Calculated properties

Within hybrid DFT (HSE06), a Mg–Zn defect pair (MgAl–ZnAl) in wurtzite aluminum nitride (charge +1, spin 3/2, about C1 symmetry, nucleus: Al with 4 N at 1.87 to 1.91 Å, 1.91 Å from the atom with the most spin) (remark: the ground state is unsure; the isotropic part lacks core polarization) is found to have a ²⁷Al Fermi contact coupling A_iso of -8.16 MHz and a ²⁷Al anisotropic hyperfine constant b (A∥ = a + 2b) of 0.42 MHz.